Calculated properties

Formula	Space group	Method	Result
AgAlSiTeSe3	P1	r²SCAN	maximum phonon frequency at Γ (simulation cell) 403.1 cm-1; formation energy referenced to the I-4 phases of AgAlSiTe4 and AgAlSiSe4 10.30 meV/atom
Er2SbSe	R-3m	r²SCAN	calculated bandgap energy 0.00 eV